chalcopyrite CdSnP2 (space group I-42d), Ga substituting for Cd, 1 in 8; DFT (PBEsol); energy of substitution: 0.19 eV
Cu$_{2}$Ta$_{3}$ (space group I4/mmm, no. 139), neutral tantalum-site vacancy (VTa) (9-fold site), 25-atom host supercell, Cu-rich regime; PET-OMat-S (machine-learned potential); formation enthalpy: 2.56 eV